Calculated properties

crystal  symmetry  functional  magnetization M [μB per atom]
manganese(III) oxide  #15  r²SCAN+U  0.00
Ag$_{2}$As$_{2}$O$_{7}$  #15  DFT-r2SCAN  0.00